Relaxed structures from a DFT study of these cases:
- an O vacancy with added 2 H near the interface of amorphous HfO2 on amorphous SiO2 (model 2)
- an O vacancy near the interface of amorphous HfO2 on amorphous SiO2 (model 2)

They can include metastable forms and reference structures, such as a clean host or a free molecule. Learned potentials proposed many of the starting structures, and made any amorphous part.

A periodic cell (H2Hf40O149Si35), relaxed in r2SCAN:
226
Lattice="11 0 0 0 11 0 0 0 24.807" pbc="T T T"
O 3.116 1.673 -0.001
Hf 7.712 1.772 0.31
O 4.954 9.383 0.431
O 2.42 9.894 0.441
O 7.248 8.032 0.484
Hf 1.397 0.734 0.668
O 0.725 7.681 0.701
O 8.708 3.339 1.04
Hf 6.628 4.51 1.09
O 5.309 6.168 1.14
Hf 8.602 9.279 1.302
O 4.521 3.845 1.43
Hf 10.519 4.212 1.47
Hf 4.505 1.866 1.615
O 0.277 2.22 1.621
Hf 3.351 5.551 1.623
O 8.222 0.237 1.722
Hf 5.393 8.035 1.827
O 6.509 2.288 1.994
O 3.36 7.758 1.95
O 1.536 4.501 2.147
Hf 1.536 8.703 2.155
O 0.639 10.664 2.223
O 9.883 8.534 2.511
O 2.73 1.257 2.576
O 7.365 5.282 2.673
O 6.816 9.234 2.832
O 5.096 0.327 2.896
O 10.226 5.5 2.986
Hf 7.051 0.383 3.358
Hf 0.642 1.397 3.521
O 1.134 7.256 3.582
O 3.238 5.666 3.663
O 5.395 7.215 3.903
Hf 1.238 5.174 4.015
Hf 10.091 7.311 4.037
O 2.266 9.648 4.147
Hf 3.59 0.204 4.298
O 10.988 3.209 4.351
Hf 7.155 5.55 4.561
O 10.167 0.773 4.75
O 7.526 1.802 4.69
O 8.219 7.318 4.814
O 7.861 10.162 4.915
O 1.952 1.329 5.036
O 5.481 4.442 5.009
Hf 6.435 8.623 5.009
O 4.428 1.899 5.072
O 4.943 10.006 5.239
O 10.695 8.899 5.27
O 8.103 4.099 5.404
Hf 4.224 6.02 5.407
O 10.954 5.984 5.492
Hf 9.416 2.609 5.639
O 2.398 4.535 5.641
Hf 1.637 8.975 5.949
Hf 6.146 2.684 5.962
O 6.225 6.699 6.136
Hf 9.451 10.383 6.121
Hf 2.87 2.734 6.23
O 3.021 7.503 6.187
O 2.79 10.417 6.847
O 6.032 0.914 7.045
O 6.324 8.958 7.042
O 8.905 1.103 7.094
O 9.993 3.811 7.206
O 4.505 3.147 7.263
Hf 0.047 5.568 7.394
O 8.893 8.972 7.536
O 0.296 10.129 7.477
Hf 4.839 10.271 7.53
O 4.349 5.701 7.615
O 7.136 3.268 7.741
O 0.973 7.551 7.739
O 1.789 2.181 7.787
Hf 7.445 7.388 7.757
O 9.383 6.511 8.05
O 1.806 5.038 8.243
Hf 2.95 6.87 8.32
Hf 1.688 0.205 8.655
Hf 7.281 1.253 8.713
Hf 10.459 8.581 8.73
Hf 5.3 4.181 8.807
O 6.977 5.564 8.766
O 3.933 8.637 8.762
Hf 8.692 4.282 8.9
O 3.609 0.552 9.029
O 6.025 10.633 9.152
Hf 1.463 3.421 9.507
O 10.678 4.59 9.497
O 7.136 8.109 9.523
O 5.856 2.387 9.695
O 8.81 2.441 9.698
O 0.508 1.547 9.784
O 3.475 3.508 9.954
O 1.693 9.58 10.026
O 10.236 9.985 10.191
O 8.049 0.111 10.319
O 2.888 6.752 10.367
O 10.728 7.428 10.432
O 5.153 5.365 10.48
O 8.631 5.381 10.694
Hf 9.823 0.932 10.841
Hf 4.419 1.363 10.764
Hf 3.483 8.703 10.821
Hf 6.532 9.647 10.837
Hf 6.805 6.49 10.924
O 4.546 10.353 11.232
O 1.407 4.522 11.271
O 5.318 7.985 11.277
Hf 10.579 5.583 11.364
Hf 3.439 5.018 11.593
O 2.684 1.674 11.742
H 10.068 3.032 11.798
O 7.904 8.096 11.83
Hf 0.278 9.019 11.751
O 5.989 1.217 12.05
O 0.423 0.318 12.208
O 8.696 1.443 12.623
O 2.179 8.98 12.62
O 4.728 3.94 12.733
H 9.354 4.767 12.812
O 6.552 5.874 12.787
O 0.354 7.045 12.78
Si 1.674 1.144 12.885
Si 9.002 3.199 12.934
O 7.396 3.433 12.902
O 7.301 10.209 12.873
Si 7.183 0.874 13.014
O 9.825 9.372 13.046
O 2.814 6.066 13.201
Si 8.308 8.895 13.157
Si 6.15 4.426 13.337
O 1.183 2.358 13.83
O 0.53 4.854 13.819
Si 1.36 6.255 13.835
O 2.493 0.19 13.916
Si 2.385 9.613 14.137
O 9.739 3.057 14.387
O 7.942 8.165 14.531
O 6.906 1.146 14.567
Si 0.296 3.455 14.588
O 3.737 8.967 14.693
O 6.162 4.395 14.962
O 1.142 9.336 15.159
O 1.38 6.825 15.362
O 8.375 5.767 15.625
O 5.956 9.926 15.698
Si 6.117 0.518 15.815
Si 8.523 7.384 15.822
O 4.627 1.15 15.979
O 10.046 7.844 15.979
Si 4.672 8.985 15.995
O 0.68 3.728 16.12
Si 7.199 4.749 16.14
Si 0.629 8.083 16.08
O 5.184 7.497 16.287
O 7.775 3.396 16.809
O 6.965 0.904 17.137
O 2.689 2.468 17.102
O 7.65 7.771 17.141
O 3.841 9.51 17.275
Si 4.142 1.856 17.364
O 6.405 5.474 17.351
Si 1.367 3.285 17.5
Si 6.213 7.057 17.46
O 0.923 8.295 17.662
Si 6.909 2.409 17.752
O 5.338 2.869 17.789
O 0.22 2.47 18.326
O 1.861 4.484 18.493
O 4.01 0.788 18.57
Si 3.638 10.234 18.708
O 5.6 7.423 18.877
Si 0.848 9.083 19.094
O 7.516 2.345 19.221
O 2.116 10.065 19.161
O 10.567 10.067 19.259
O 9.637 4.267 19.566
Si 10.619 2.968 19.751
O 4.576 9.611 19.853
Si 2.053 4.396 20.114
O 8.169 10.894 20.145
Si 5.234 8.2 20.228
Si 8.165 1.481 20.405
O 0.839 8.099 20.382
O 9.752 1.845 20.499
O 3.518 3.859 20.529
O 7.865 6.179 20.491
O 9.06 8.442 20.468
Si 9.481 9.985 20.459
O 0.903 3.375 20.662
Si 9.083 5.152 20.811
O 1.858 5.824 20.793
O 4.276 7.277 21.133
O 6.568 8.478 21.07
Si 7.923 7.631 21.233
O 10.302 6.066 21.286
Si 0.718 6.813 21.356
O 5.957 4.13 21.605
O 7.335 1.892 21.726
Si 4.379 3.95 21.894
O 10.038 10.351 21.929
O 8.562 4.182 22.001
Si 7.194 3.393 22.346
O 4.224 2.474 22.61
O 3.929 5.272 22.743
Si 4.308 6.876 22.706
O 8.245 7.506 22.821
O 0.921 7.107 22.923
O 3.882 10.742 23.196
O 5.789 6.983 23.312
O 3.474 8.074 23.458
Si 9.968 10.822 23.468
Si 4.235 1.256 23.659
O 8.816 0.92 23.764
O 0.383 0.495 23.857
O 6.878 3.243 23.93
Si 7.244 7.009 23.994
Si 3.681 9.476 24.265
Si 0.951 6.492 24.437
O 9.62 9.61 24.495
O 7.645 5.604 24.601
O 5.524 1.199 24.683
O 10.859 5.302 24.702
O 2.405 5.857 24.756

A periodic cell (H2Hf40O149Si35, charge +4), relaxed in r2SCAN:
226
Lattice="11 0 0 0 11 0 0 0 24.807" pbc="T T T"
O 3.126 1.645 0.047
Hf 7.694 1.718 0.295
O 7.249 8.07 0.472
O 4.885 9.355 0.516
O 2.373 9.851 0.5
Hf 1.391 0.72 0.67
O 0.814 7.566 0.693
O 8.698 3.307 1.034
Hf 6.689 4.512 1.039
O 5.34 6.141 1.142
Hf 8.694 9.243 1.262
O 4.599 3.784 1.44
Hf 10.517 4.143 1.439
Hf 4.529 1.796 1.648
O 0.288 2.191 1.648
Hf 3.402 5.453 1.585
O 8.267 0.165 1.697
Hf 5.44 8.002 1.847
O 6.548 2.129 2.047
O 3.355 7.685 2.003
O 1.58 4.459 2.13
Hf 1.461 8.695 2.18
O 0.613 10.646 2.242
O 10.031 8.467 2.453
O 2.742 1.213 2.619
O 7.421 5.224 2.669
O 6.861 9.171 2.849
O 5.096 0.225 2.921
O 10.279 5.458 2.95
Hf 7.07 0.343 3.321
Hf 0.673 1.352 3.549
O 3.269 5.686 3.623
O 1.16 7.225 3.639
O 5.42 7.163 3.917
Hf 1.246 5.148 3.978
Hf 10.098 7.257 4.026
O 2.271 9.604 4.128
Hf 3.617 0.144 4.333
O 10.997 3.156 4.37
Hf 7.185 5.466 4.551
O 7.545 1.714 4.719
O 10.221 0.704 4.825
O 8.237 7.242 4.814
O 7.905 10.097 4.906
O 5.482 4.387 4.979
Hf 6.493 8.567 4.992
O 1.985 1.286 5.071
O 4.46 1.864 5.067
O 10.703 8.824 5.267
O 4.982 9.931 5.281
Hf 4.269 5.989 5.429
O 8.09 4.01 5.452
O 10.934 5.9 5.46
O 2.481 4.542 5.578
Hf 9.442 2.522 5.658
Hf 6.18 2.649 5.946
Hf 1.651 8.908 5.907
Hf 9.453 10.293 6.134
Hf 2.917 2.722 6.192
O 6.249 6.595 6.156
O 3.03 7.443 6.217
O 2.861 10.355 6.813
O 6.428 8.872 7.027
O 6.007 0.879 7.074
O 8.867 0.98 7.146
O 10.068 3.649 7.235
O 4.534 3.117 7.262
Hf 0.038 5.481 7.351
O 0.362 10.121 7.422
Hf 4.928 10.173 7.498
O 9.011 8.804 7.599
O 4.372 5.654 7.66
Hf 7.485 7.25 7.746
O 1.879 2.143 7.782
O 7.149 3.171 7.777
O 0.941 7.451 7.754
O 9.247 6.166 7.949
O 1.827 4.943 8.207
Hf 2.939 6.804 8.329
Hf 1.816 0.191 8.531
Hf 7.273 1.2 8.686
O 3.918 8.595 8.773
Hf 10.621 8.697 8.782
Hf 5.284 4.081 8.858
Hf 8.7 4.22 8.896
O 6.967 5.407 8.895
O 3.689 0.463 9.088
O 6.251 10.441 9.08
Hf 1.447 3.367 9.502
O 10.695 4.611 9.466
O 7.095 7.88 9.535
O 0.584 1.445 9.729
O 5.839 2.274 9.738
O 8.855 2.329 9.674
O 1.558 9.508 9.936
O 3.444 3.405 10.032
O 10.087 10.05 10.245
O 2.825 6.736 10.401
O 10.673 7.451 10.422
O 5.099 5.255 10.544
O 7.831 0.259 10.753
Hf 9.963 1.027 10.841
Hf 3.398 8.701 10.798
Hf 6.45 9.359 10.773
Hf 4.366 1.349 10.859
O 8.658 5.222 10.879
Hf 6.781 6.313 10.979
O 4.603 10.309 11.209
O 1.386 4.502 11.257
Hf 10.599 5.608 11.281
O 5.201 7.855 11.26
H 10.554 2.876 11.558
Hf 3.372 4.988 11.656
Hf 0.169 9.038 11.824
O 2.64 1.655 11.879
O 7.822 8.002 11.854
O 0.388 0.26 12.229
Si 7.265 0.636 12.243
O 5.888 1.386 12.256
O 2.123 9.019 12.609
O 8.642 1.448 12.769
O 0.231 7.053 12.789
O 4.613 3.969 12.894
O 6.442 5.854 12.867
O 7.114 10.123 12.867
Si 1.589 1.112 12.965
O 9.677 9.376 13.061
Si 8.173 8.844 13.183
O 2.56 5.879 13.288
O 7.331 3.57 13.487
Si 5.96 4.516 13.592
O 0.07 4.817 13.721
O 0.847 2.292 13.827
Si 1.109 6.173 13.871
O 2.349 0.188 14.047
Si 8.11 2.336 14.048
Si 2.36 9.583 14.166
Si 0.149 3.465 14.611
O 7.807 8.151 14.564
O 3.763 9.01 14.669
O 7.242 1.236 14.806
O 9.489 2.889 14.93
O 1.131 9.191 15.148
O 5.837 4.66 15.204
O 1.126 6.664 15.408
O 8.237 5.815 15.716
O 5.983 10.034 15.655
H 9.13 3.165 15.832
Si 6.188 0.598 15.893
O 4.73 1.31 15.908
Si 8.422 7.445 15.888
O 9.939 7.917 15.977
Si 4.709 9.061 15.976
O 0.655 3.855 16.057
Si 0.532 8.018 16.116
Si 7.007 4.899 16.287
O 5.223 7.576 16.304
O 7.655 3.451 16.762
O 2.656 2.537 16.934
O 7.613 7.868 17.229
O 3.893 9.607 17.25
O 6.913 0.959 17.295
Si 4.109 1.952 17.286
Si 1.379 3.37 17.443
O 6.376 5.585 17.587
Si 6.167 7.184 17.569
O 0.86 8.242 17.679
Si 6.82 2.486 17.845
O 5.271 2.976 17.807
O 0.172 2.605 18.229
O 1.936 4.523 18.435
O 3.929 0.886 18.48
Si 3.603 10.325 18.676
O 5.491 7.605 18.924
Si 0.813 9.113 19.072
O 2.07 10.106 19.052
O 10.533 10.102 19.209
O 7.483 2.499 19.28
O 9.597 4.354 19.535
Si 10.598 3.064 19.694
O 4.499 9.772 19.896
Si 2.072 4.447 20.067
O 8.157 10.986 20.109
Si 5.157 8.363 20.292
Si 8.171 1.562 20.408
O 9.757 1.922 20.439
O 0.827 8.183 20.401
O 8.995 8.512 20.425
Si 9.451 10.044 20.412
O 3.509 3.883 20.537
O 7.809 6.254 20.488
O 0.897 3.445 20.583
O 1.853 5.887 20.709
Si 9.041 5.236 20.788
O 6.515 8.584 21.114
O 10.279 6.138 21.242
O 4.215 7.402 21.18
Si 7.867 7.716 21.214
Si 0.711 6.852 21.306
O 5.932 4.144 21.647
O 7.377 1.94 21.762
Si 4.352 3.954 21.91
O 10.033 10.39 21.885
O 8.541 4.265 21.994
Si 7.201 3.443 22.363
O 4.189 2.482 22.641
O 3.901 5.303 22.738
Si 4.289 6.908 22.717
O 8.226 7.571 22.798
O 0.941 7.06 22.895
O 5.774 6.991 23.323
O 3.856 10.721 23.252
Si 9.996 10.804 23.435
O 3.438 8.044 23.543
Si 4.222 1.25 23.673
O 8.811 0.853 23.783
O 0.396 0.498 23.851
O 6.897 3.265 23.957
Si 7.243 7.053 23.966
Si 3.633 9.457 24.308
Si 0.96 6.404 24.375
O 9.709 9.562 24.466
O 7.682 5.66 24.598
O 5.533 1.186 24.679
O 10.873 5.227 24.664
O 2.42 5.778 24.731

A periodic cell (H2Hf40O149Si35), relaxed in r2SCAN:
226
Lattice="11 0 0 0 11 0 0 0 24.807" pbc="T T T"
O 3.089 1.67 0.032
Hf 7.692 1.758 0.343
O 7.239 8.007 0.5
O 4.939 9.372 0.462
O 2.405 9.885 0.475
Hf 1.369 0.717 0.689
O 0.717 7.671 0.705
O 8.697 3.324 1.05
Hf 6.597 4.494 1.099
O 5.279 6.148 1.144
Hf 8.588 9.256 1.322
O 4.49 3.835 1.453
Hf 10.51 4.192 1.48
O 0.262 2.201 1.639
O 8.191 0.215 1.745
Hf 4.481 1.858 1.654
Hf 3.318 5.533 1.664
Hf 5.37 8.005 1.845
O 6.484 2.306 2.004
O 3.339 7.726 1.98
O 1.514 4.483 2.171
Hf 1.509 8.683 2.179
O 0.609 10.643 2.237
O 9.875 8.489 2.513
O 2.706 1.234 2.619
O 7.351 5.282 2.661
O 6.806 9.195 2.842
O 5.08 0.324 2.931
O 10.208 5.464 3.003
Hf 7.032 0.331 3.396
Hf 0.637 1.375 3.545
O 1.129 7.221 3.603
O 3.215 5.591 3.721
O 5.371 7.183 3.916
Hf 1.206 5.133 4.059
Hf 10.079 7.266 4.053
O 2.259 9.623 4.137
Hf 3.573 0.184 4.352
O 10.961 3.177 4.36
Hf 7.149 5.498 4.559
O 7.51 1.756 4.71
O 10.165 0.734 4.772
O 8.207 7.273 4.818
O 7.876 10.109 4.918
O 5.47 4.405 4.993
Hf 6.448 8.568 5.007
O 1.924 1.325 5.082
O 4.394 1.89 5.103
O 10.695 8.864 5.236
O 4.987 9.988 5.226
O 8.096 4.054 5.406
Hf 4.229 5.994 5.443
O 10.931 5.955 5.522
Hf 9.402 2.557 5.655
O 2.289 4.526 5.75
Hf 1.63 8.907 5.925
Hf 6.126 2.662 5.969
O 6.23 6.634 6.138
Hf 9.464 10.325 6.129
O 3.031 7.468 6.201
Hf 2.84 2.724 6.292
O 2.833 10.395 6.757
O 6.018 0.893 7.04
O 6.345 8.888 7.032
O 8.889 1.035 7.113
O 10.004 3.729 7.214
O 4.507 3.144 7.271
Hf 0.119 5.442 7.428
O 0.334 10.025 7.429
O 8.928 8.875 7.511
Hf 4.879 10.221 7.498
O 4.345 5.673 7.635
O 7.125 3.243 7.745
O 0.982 7.464 7.726
Hf 7.475 7.318 7.751
O 1.874 2.168 7.897
O 9.395 6.38 8.047
O 1.814 4.992 8.424
Hf 2.917 6.799 8.362
Hf 1.768 0.1 8.557
Hf 7.291 1.226 8.701
Hf 10.479 8.501 8.736
O 3.901 8.633 8.732
Hf 5.277 4.147 8.832
O 6.954 5.532 8.781
Hf 8.68 4.274 8.889
O 3.667 0.483 9.054
O 6.104 10.536 9.084
O 0.43 1.253 9.525
O 10.664 4.504 9.53
O 7.207 8.059 9.522
O 5.835 2.33 9.69
O 8.789 2.444 9.685
Hf 1.365 3.195 9.764
O 3.481 3.451 10.046
O 1.647 9.525 9.986
O 10.149 9.856 10.203
O 8.023 0.152 10.355
O 2.91 6.801 10.417
O 10.74 7.329 10.418
O 5.144 5.344 10.497
O 8.591 5.37 10.735
Hf 9.879 0.926 10.762
Hf 4.386 1.41 10.779
Hf 3.495 8.767 10.767
Hf 6.577 9.628 10.799
Hf 6.781 6.486 10.926
H 10.918 2.632 11.245
O 5.313 7.997 11.212
O 4.61 10.394 11.249
O 1.426 4.585 11.323
Hf 10.555 5.482 11.369
O 2.473 1.725 11.605
Hf 3.408 5.069 11.598
Hf 0.237 8.949 11.73
O 7.863 8.111 11.867
O 5.917 1.372 12.142
O 0.354 0.225 12.168
O 8.679 1.632 12.55
O 2.16 8.975 12.604
Si 1.543 1.139 12.803
O 4.638 3.995 12.819
O 6.481 5.923 12.813
O 0.29 7.004 12.784
O 7.344 10.299 12.818
Si 8.871 3.343 12.855
Si 7.185 0.96 12.978
O 9.83 9.326 13.084
O 7.302 3.52 13.237
Si 8.291 8.946 13.162
O 2.759 6.05 13.263
Si 6.018 4.532 13.449
O 2.45 0.236 13.815
O 0.97 2.302 13.799
O 0.423 4.859 13.867
Si 1.299 6.259 13.851
Si 2.366 9.653 14.094
O 7.009 1.128 14.572
O 9.627 3.095 14.605
Si 0.28 3.463 14.63
O 7.878 8.27 14.557
O 3.725 9.053 14.698
O 5.951 4.619 15.08
O 1.14 9.378 15.147
H 9.061 3.079 15.414
O 1.301 6.849 15.373
O 8.294 5.858 15.624
O 5.956 9.949 15.722
Si 6.161 0.534 15.796
Si 8.474 7.483 15.833
O 4.68 1.196 15.956
O 10.002 7.924 15.986
Si 4.657 9.021 16.002
O 0.707 3.716 16.142
Si 0.595 8.14 16.073
Si 7.099 4.876 16.168
O 5.172 7.529 16.309
O 7.747 3.456 16.684
O 7.015 0.948 17.112
O 2.721 2.477 17.092
O 7.622 7.852 17.172
Si 4.181 1.878 17.349
O 3.842 9.538 17.297
Si 1.408 3.288 17.528
O 6.433 5.544 17.473
Si 6.193 7.133 17.511
Si 6.939 2.451 17.712
O 0.904 8.345 17.656
O 5.373 2.904 17.774
O 0.241 2.492 18.34
O 1.904 4.489 18.504
O 4.048 0.816 18.557
Si 3.634 10.272 18.723
O 5.556 7.507 18.907
Si 0.842 9.121 19.098
O 2.101 10.121 19.149
O 7.603 2.413 19.153
O 10.556 10.094 19.268
O 9.655 4.297 19.569
Si 10.636 3 19.768
O 4.541 9.667 19.904
Si 2.074 4.421 20.132
O 8.167 10.938 20.103
Si 5.203 8.256 20.278
Si 8.182 1.523 20.37
O 0.846 8.134 20.387
O 9.769 1.871 20.503
O 7.856 6.203 20.489
O 9.03 8.47 20.467
Si 9.459 10.011 20.459
O 3.529 3.873 20.555
O 0.918 3.404 20.674
Si 9.08 5.183 20.813
O 1.86 5.857 20.778
O 6.552 8.51 21.1
O 4.249 7.315 21.164
Si 7.905 7.652 21.246
O 10.299 6.104 21.271
Si 0.72 6.84 21.358
O 5.951 4.152 21.638
O 7.328 1.928 21.67
Si 4.377 3.96 21.932
O 10 10.37 21.933
O 8.563 4.202 21.995
Si 7.198 3.405 22.353
O 4.21 2.484 22.645
Si 4.287 6.891 22.734
O 3.911 5.288 22.759
O 8.232 7.5 22.828
O 0.924 7.095 22.931
O 3.862 10.744 23.228
O 5.773 7.005 23.32
O 3.448 8.077 23.492
Si 9.932 10.822 23.483
Si 4.212 1.261 23.695
O 8.777 0.918 23.767
O 0.352 0.483 23.876
O 6.88 3.211 23.926
Si 7.228 6.998 24.003
Si 3.665 9.477 24.3
Si 0.944 6.476 24.45
O 9.584 9.603 24.501
O 7.604 5.577 24.582
O 5.498 1.197 24.716
O 10.846 5.29 24.71
O 2.392 5.835 24.779

A periodic cell (H2Hf40O149Si35), relaxed in r2SCAN:
226
Lattice="11 0 0 0 11 0 0 0 24.807" pbc="T T T"
O 3.122 1.66 -0.002
Hf 7.718 1.764 0.31
O 4.96 9.371 0.419
O 2.427 9.887 0.432
O 7.248 8.024 0.479
Hf 1.399 0.726 0.657
O 0.723 7.689 0.692
O 8.712 3.329 1.04
Hf 6.633 4.5 1.101
O 5.319 6.158 1.148
Hf 8.6 9.272 1.304
O 4.528 3.835 1.429
Hf 10.524 4.207 1.471
Hf 4.507 1.856 1.616
O 0.286 2.211 1.608
Hf 3.358 5.544 1.619
O 8.23 0.234 1.716
Hf 5.398 8.03 1.822
O 3.368 7.753 1.943
O 6.515 2.273 1.998
O 1.545 4.494 2.136
Hf 1.546 8.702 2.143
O 0.649 10.659 2.215
O 9.89 8.541 2.51
O 2.736 1.252 2.579
O 7.368 5.257 2.695
O 6.826 9.231 2.821
O 5.098 0.314 2.894
O 10.232 5.507 2.975
Hf 7.056 0.388 3.349
Hf 0.658 1.391 3.513
O 1.148 7.25 3.554
O 3.25 5.657 3.659
O 5.4 7.222 3.898
Hf 1.245 5.175 4
Hf 10.114 7.322 4.036
O 2.28 9.66 4.153
Hf 3.607 0.212 4.314
O 10.984 3.203 4.315
Hf 7.178 5.543 4.581
O 7.533 1.797 4.684
O 10.202 0.761 4.77
O 8.241 7.317 4.815
O 7.898 10.161 4.889
O 1.966 1.351 5.033
O 5.492 4.458 5.022
Hf 6.467 8.623 4.987
O 4.447 1.921 5.055
O 4.98 10.012 5.237
O 10.73 8.905 5.272
O 8.104 4.08 5.436
Hf 4.237 6.044 5.402
O 10.967 5.988 5.468
Hf 9.443 2.593 5.637
O 2.385 4.552 5.645
Hf 6.167 2.693 5.958
Hf 1.663 9.021 5.964
O 6.237 6.718 6.132
Hf 9.461 10.372 6.127
Hf 2.884 2.755 6.215
O 3.031 7.532 6.185
O 2.855 10.481 6.83
O 6.418 8.99 7.011
O 6.038 0.941 7.055
O 8.895 1.084 7.092
O 10.074 3.759 7.177
O 4.514 3.148 7.258
Hf 0.069 5.556 7.364
O 0.357 10.218 7.447
Hf 4.901 10.273 7.507
O 4.348 5.708 7.592
O 9.016 8.93 7.582
Hf 7.493 7.384 7.74
O 0.971 7.563 7.742
O 1.812 2.223 7.788
O 7.129 3.279 7.758
O 9.302 6.319 7.939
O 1.828 5.064 8.254
Hf 2.956 6.881 8.312
Hf 1.754 0.291 8.644
Hf 7.292 1.282 8.739
O 3.946 8.67 8.734
Hf 5.291 4.178 8.8
Hf 8.691 4.335 8.846
O 6.939 5.577 8.757
Hf 10.606 8.749 8.796
O 3.641 0.591 9.109
O 6.104 10.602 9.111
Hf 1.459 3.454 9.523
O 10.689 4.62 9.469
O 7.147 8.105 9.5
O 5.866 2.398 9.737
O 8.849 2.458 9.65
O 0.554 1.576 9.824
O 1.629 9.569 9.939
O 3.474 3.506 9.972
O 10.209 10.095 10.26
O 5.112 5.407 10.434
O 2.874 6.808 10.361
O 7.999 0.216 10.451
O 10.678 7.549 10.45
O 8.621 5.415 10.64
Hf 3.476 8.763 10.777
Hf 6.544 9.633 10.811
Hf 9.805 1.047 10.88
Hf 4.433 1.437 10.867
Hf 6.783 6.496 10.877
O 5.291 8.006 11.231
O 4.59 10.4 11.23
O 1.418 4.575 11.275
Hf 10.602 5.668 11.298
Hf 3.453 5.052 11.586
O 2.682 1.72 11.837
H 9.919 3.002 11.836
O 7.889 8.071 11.805
Hf 0.233 9.09 11.819
O 6 1.285 12.18
O 0.437 0.3 12.26
O 4.785 3.871 12.622
O 2.177 9.027 12.591
O 6.502 5.874 12.746
O 8.75 1.099 12.832
O 7.567 3.541 12.823
O 0.415 7.024 12.79
Si 9.145 4.013 12.894
O 7.16 10.093 12.927
Si 1.677 1.133 12.951
Si 7.136 0.745 13.112
O 9.756 9.319 13.103
O 2.901 6.109 13.2
Si 8.241 8.821 13.172
Si 6.194 4.383 13.252
H 9.17 1.613 13.558
Si 1.441 6.259 13.844
O 0.745 4.809 13.937
O 2.534 0.181 13.954
O 1.098 2.256 13.953
Si 2.384 9.603 14.133
O 9.714 3.224 14.274
O 7.886 8.055 14.527
Si 0.294 3.451 14.642
O 6.931 1.062 14.665
O 3.716 8.924 14.693
O 6.178 4.297 14.881
O 1.101 9.336 15.115
O 1.443 6.858 15.366
O 8.366 5.668 15.605
Si 8.513 7.287 15.805
O 5.925 9.87 15.763
Si 6.095 0.458 15.897
O 10.038 7.759 15.929
O 4.615 1.119 16.015
Si 4.629 8.931 16.011
Si 7.169 4.657 16.096
Si 0.612 8.077 16.051
O 0.549 3.629 16.214
O 5.144 7.445 16.297
O 7.727 3.312 16.8
O 2.662 2.443 17.113
O 7.642 7.664 17.128
O 6.919 0.841 17.233
O 6.351 5.393 17.283
O 3.77 9.463 17.27
Si 4.11 1.822 17.395
Si 6.19 6.976 17.441
Si 1.322 3.215 17.555
O 0.868 8.318 17.635
Si 6.876 2.366 17.8
O 5.306 2.827 17.843
O 0.231 2.368 18.422
O 1.812 4.429 18.53
O 3.968 0.739 18.585
Si 3.6 10.183 18.71
O 5.599 7.331 18.872
Si 0.806 9.067 19.088
O 2.086 10.028 19.187
O 7.521 2.343 19.254
O 10.534 10.061 19.264
O 9.652 4.221 19.596
Si 10.618 2.915 19.823
O 4.563 9.539 19.819
Si 2.031 4.365 20.148
Si 5.223 8.133 20.209
O 8.14 10.879 20.172
Si 8.14 1.463 20.447
O 0.798 8.06 20.357
O 3.507 3.842 20.541
O 7.867 6.143 20.484
O 9.04 8.421 20.459
Si 9.455 9.966 20.468
O 9.727 1.818 20.579
O 0.897 3.345 20.732
Si 9.08 5.118 20.824
O 1.842 5.803 20.805
O 4.267 7.225 21.129
O 6.551 8.431 21.052
Si 7.913 7.597 21.225
O 10.288 6.038 21.31
Si 0.699 6.794 21.359
O 5.947 4.13 21.613
O 7.29 1.875 21.753
Si 4.37 3.937 21.903
O 10.027 10.317 21.934
O 8.549 4.155 22.015
Si 7.172 3.383 22.363
O 4.229 2.457 22.611
Si 4.302 6.852 22.709
O 3.915 5.25 22.759
O 8.234 7.484 22.812
O 0.915 7.108 22.92
O 3.888 10.731 23.187
O 5.783 6.955 23.317
O 3.476 8.066 23.445
Si 9.966 10.81 23.467
Si 4.243 1.241 23.66
O 0.386 0.478 23.846
O 8.821 0.917 23.758
O 6.862 3.241 23.947
Si 7.241 6.993 23.996
Si 3.687 9.465 24.256
Si 0.95 6.495 24.436
O 9.614 9.603 24.496
O 7.653 5.596 24.613
O 5.529 1.183 24.685
O 10.863 5.3 24.703
O 2.406 5.866 24.757
